Calculated properties

With DFT-PBEsol, we obtain for tetragonal Na2PbOTe (space group P4/mmm, No. 123) (fixed Na2CdOTe cell) (remark: doubtful) a k (193 nm) of 1.844.